GaAs, interstitial N atom, in the q = +1 charge state / r²SCAN (remark: such values missed their lab check; one k-point can split like atoms by about 0.3 eV) / As 3d binding-energy shift from the defect-free crystal in the initial-state approximation (average of 2 atoms 1.9 Å from the defect center) 1.02 eV / initial-state As 3d core-level binding energy shift relative to the pristine crystal for an atom 3.4 Å from the defect center 0.30 eV / initial-state As 3d core-level binding energy shift relative to the pristine crystal for an atom 3.6 Å from the defect center 0.35 eV / initial-state As 3d core-level binding energy shift relative to the pristine crystal for an atom 3.7 Å from the defect center 0.15 eV / initial-state As 3d core-level binding energy shift relative to the pristine crystal for an atom 4.0 Å from the defect center 0.16 eV / initial-state As 3d core-level binding energy shift relative to the pristine crystal for an atom 4.2 Å from the defect center 0.22 eV